DFT results

formula	symmetry	case	functional	remark	net magnetization [μB/atom]
NbMnCoGa	F-43m	(110) surface, 4.2 Å film	DFT-PBEsol	-	0.41
LuFe2Si2	I4/mmm	(100) surface, 3.9 Å film	DFT-HSE06	-	0.98
manganese tantalum oxide Mn2Ta2O7	C2/m	-	DFT-PBEsol	not the ground state	0.91
V3WRu2	-	(010) film, about 13 Å thick ({110} on the underlying cubic axes), with Fe for the outermost Ru	DFT-r2SCAN	doubtful	0.00
Ti-Fe-Ir compound Ti2FeIr	Fm-3m	-	rMS-RPBEl	-	0.21
Ru-Ir-Co compound RuIr2Co	P4/mmm	-	DFT-PBEsol	doubtful	0.31
uranium manganese phosphide UMn4P2	P4_2/mnm	(001)-oriented surface, 3.6 Å thick	PBEsol+SOC	doubtful	0.51
MnRu2As	Fm-3m	-	DFT-HSE06	-	1.02
cesium neptunium bromide Cs2NpBr6	Fm-3m	-	DFT-r2SCAN	-	0.33
Ni-Cu compound NiCu5	P-3m1	(10-10)-oriented surface, 6.5 Å thick	HISS	-	0.14
Fe3B	Pnma	-	HSE12s	-	2.03
Li2NiO2	-	(0001) film, about 10 Å thick, with Cu for the outermost Li	DFT-HSE06	-	0.40
Hf-Mn-Rh compound Hf2MnRh	Fm-3m	(110)-oriented surface, 6.7 Å thick	EV93	-	0.38
Co-Pt-Cu compound Co3Pt4Cu	P4/mmm	(110)-oriented surface, 5.7 Å thick	DFT-PBEsol	-	0.96
Sc-Ti-In compound ScTi4In5	P4/mmm	(110)-oriented surface, 8.5 Å thick	r²SCAN+D3(BJ)	doubtful	0.49
Rh2CoAl3	P4/mmm	-	DFT-r2SCAN	-	0.08